DFT results

formula & symmetry & functional & theoretical energy gap [eV] \\
\hline
auric fluoride & P6$_{1}$22 & GW (G0W0 from r²SCAN) & 4.57 \\